Calculated properties

Within r2SCAN+rVV10, the barium gallium telluride BaGa2Te4 (space group I422) is found to have a mean atomic volume of 35 Å³/atom.

Within r2SCAN+rVV10, Ba3Cu2Ge2 (space group Immm) is found to have a mean atomic volume of 29 Å³/atom.

Within DFT (r2SCAN), the cesium thallium gallium telluride Cs3TlGa4Te8 (space group P2) is found to have a mean atomic volume of 40 Å³/atom.

Within DFT (r2SCAN), the thallium zinc indium fluoride TlZnInF6 (space group Pnma) is found to have a mean atomic volume of 16 Å³/atom.

Within r2SCAN+rVV10, As7I3 (space group P-3) is found to have a mean atomic volume of 32 Å³/atom.

Within DFT (r2SCAN), ZrAu intermetallic (space group P4/mmm) is found to have a mean atomic volume of 20 Å³/atom.

C4Hf3N2ScZr2 (space group Pmma) was studied in DFT (r2SCAN), where its mean atomic volume equals 12 Å³/atom.

Within r2SCAN+rVV10, Ba4CuF4Na3Te4 (space group P-42m) is found to have a mean atomic volume of 26 Å³/atom.

the yttrium bismuth copper oxide Y7BiCu16O32 (space group P2) was studied in hybrid DFT (HSE06), where its mean atomic volume equals 11 Å³/atom.

LaInBi intermetallic (space group P4/nmm) was studied in r2SCAN+rVV10, where its mean atomic volume equals 32 Å³/atom.

Within r2SCAN+U, RbNiIO6 (space group P312) is found to have a mean atomic volume of 15 Å³/atom.

Ti24TaN26 (space group P3m1) was studied in DFT (r2SCAN), where its mean atomic volume equals 10 Å³/atom.

Within hybrid DFT (HSE06), ordered CuGa0.5Al0.5O2 (space group Pbcn) is found to have a mean atomic volume of 10 Å³/atom.

Within DFT (r2SCAN), MgZrTa2N4 (space group P-3m1) is found to have a mean atomic volume of 11 Å³/atom.

Within DFT (r2SCAN), Al8Ni6Pt4TiZn (space group P4mm) is found to have a mean atomic volume of 13 Å³/atom.

Within revTPSS, TaAu2 intermetallic (space group I4/mmm) is found to have a mean atomic volume of 17 Å³/atom.

the aluminum hafnium nitride AlHf3N2 (space group P63/mmc) was studied in DFT (r2SCAN), where its mean atomic volume equals 14 Å³/atom.

Ca2F2S (space group P-3m1) was studied in DFT (r2SCAN), where its mean atomic volume equals 17 Å³/atom.

Within DFT (r2SCAN), the magnesium boride Mg2B3 (space group R-3m) is found to have a mean atomic volume of 11 Å³/atom.

the manganese silicide Mn2Si (space group I4/mmm) was studied in DFT (r2SCAN), where its mean atomic volume equals 12 Å³/atom.

Within DFT (r2SCAN), the lithium iridium hydride Li3IrH6 (space group Im-3m) is found to have a mean atomic volume of 14 Å³/atom.

Within HSE06+D3, B5AsP4 (space group R3m) is found to have a mean atomic volume of 12 Å³/atom.

the potassium copper vanadium oxide K2CuV2O8 (space group P21) was studied in r2SCAN+U, where its mean atomic volume equals 16 Å³/atom.

Within r2SCAN+rVV10, the strontium samarium indium sulfide SrSmInS4 (space group Pnma) is found to have a mean atomic volume of 23 Å³/atom.

Within DFT (r2SCAN), CoPO4 (space group Cmcm) is found to have a mean atomic volume of 11 Å³/atom.

Within DFT (r2SCAN), Na8Mg9Al6SiP16 (space group P1) is found to have a mean atomic volume of 21 Å³/atom.

Within DFT (r2SCAN), ordered BeGa1.25Al0.75O4 (space group P-1) is found to have a mean atomic volume of 9 Å³/atom.

Within r2SCAN+rVV10, Ac3MgIr intermetallic (space group R3m) is found to have a mean atomic volume of 33 Å³/atom.

Within DFT (r2SCAN), Re2GaAl (space group P4mm) is found to have a mean atomic volume of 14 Å³/atom.

Within DFT (r2SCAN), Bi3C4Ga2Ti8 (space group R3m) is found to have a mean atomic volume of 18 Å³/atom.

Within r2SCAN+rVV10, silver tetrabromoaluminate (AgAlBr4) (space group I-4) is found to have a mean atomic volume of 31 Å³/atom.

Within hybrid DFT (HSE06), BeClCsF4Mg (space group F-43m) is found to have a mean atomic volume of 16 Å³/atom.